Simulation summary

AgKGeF<sub>6</sub> (P312); HSE06; atomic volume 17.5 A^3/atom
Ti<sub>2</sub>Hf<sub>4</sub>CsSi<sub>10</sub>Te<sub>2</sub> (P-4m2); r2SCAN+rVV10; atomic volume 18.4 A^3/atom
CsCu2NbS4 (P2221); r2SCAN+rVV10; atomic volume 27.4 A^3/atom
IrOs (R-3m); r2SCAN; atomic volume 14.1 A^3/atom
cubic perovskite CdRbF<sub>3</sub>; r2SCAN; atomic volume 17.2 A^3/atom
SnAlGaCdAs<sub>4</sub> (I-4); HSE06; atomic volume 25.4 A^3/atom
Rh2Cu2Zn2Ge (I4/mmm); r2SCAN+rVV10; atomic volume 12.8 A^3/atom
Al<sub>2</sub>Ni<sub>3</sub>Mg<sub>3</sub> (P4/mmm); r2SCAN; atomic volume 14.7 A^3/atom
Zr<sub>2</sub>B<sub>2</sub>Cl (P6<sub>3</sub>/mmc); r2SCAN; atomic volume 13.7 A^3/atom
In<sub>16</sub>AuBa<sub>24</sub>P<sub>31</sub> (P1); HSEsol; atomic volume 29.4 A^3/atom
Ba<sub>4</sub>Te<sub>3</sub> (R-3m); rev-vdW-DF2; atomic volume 47.7 A^3/atom
WMg<sub>3</sub>N<sub>4</sub> (P-43m); r2SCAN+rVV10; atomic volume 12.8 A^3/atom